Calculated properties

Formula & Symmetry & System & Theory & Remark & ΔE_sub [eV] \\
\hline
La2Si2O7 & P21/m & Cl substituting for O (site 4 of 5), 1 in 28 & DFT (PBEsol) & - & 5.5 \\
trigonal Pt₂Al₃ & P3̄m1, #164 & In_{Al} center (11-fold site), 1/18 substitution & TPSS & doubtful: it includes the strain energy of another functional's geometry & 1.0 \\